First-principles data

| Crystal | Symmetry | Functional | Hole effective mass in the lightest direction [m_e] | Hole effective mass in the heaviest direction [m_e] | Energy separation to the next band at the valence band maximum [eV] | Minimum energy separation to the next conduction band for states near the CBM [eV] | Closest approach in energy of the top valence band to the next lower band around the VBM [eV] |
|---|---|---|---|---|---|---|---|
| GaSeBr | Pnnm | a calculation of effective masses (r2SCAN on HSE06+D3's structure, without spin-orbit coupling) | 0.55 | 38.99 | 0.01 | 0.44 | 0.00 |
| MoSeS | P-6m2 | a calculation of effective masses (r2SCAN on HSE06+D3's structure, without spin-orbit coupling) | 0.62 | 1.18 | 0.99 | 0.73 | 0.39 |